Computed values

crystal & symmetry & system & method & remark & defect contribution to the thermal resistivity at 300 K [m K/kW] \\
\hline
β-N$_{4}$Si$_{3}$ & No. 176 & interstitial O, direction-averaged, q = -2, n$_{def}$ = 1e20 cm⁻³, carrier-phonon scattering not included & r2SCAN + T-matrix and Boltzmann transport & this method missed its lab check on dopants that give free carriers; the defect's scattering is probably a little low; this method makes the pure crystal's conductivity far too high & 3.9 \\